SrPt2Au4 (I4/mmm) was studied in DFT-r2SCAN, where its volume per atom equals 19.1 Å3/atom.